1. ordered TaAs0.75P1.25 in #1: PET-OMAD-S (machine-learned potential) bulk modulus 151 GPa